Simulation summary

Calculations on iridium incorporated on the silicon sublattice in 4H-SiC in P6_3mc (4H polytype, charge -1, spin 1, on the hexagonal site of Si, about Cs symmetry, nucleus: C with 4 Si at 1.88 to 1.90 Å, 4.75 Å from the atom with the most spin) with DD-PBE0 on HSE06 geometries (remark: the ground state is unsure) yield an isotropic HFCC for ¹³C of 10.5 MHz, a dipolar ¹³C hyperfine coupling constant T (A∥ = a_iso + 2T) of 1.03 MHz and a site spin magnetisation (Voronoi-cell integration) of 0.021 electrons.